Simulation summary

Ba3CrO5 [I4/mcm] by r²SCAN linear response, Monte Carlo → AFM transition temperature T_N from linear-response Jij 7.0 K
PrCrO4 [I41/amd] by r²SCAN linear response, Monte Carlo → AFM transition temperature T_N from linear-response Jij 30 K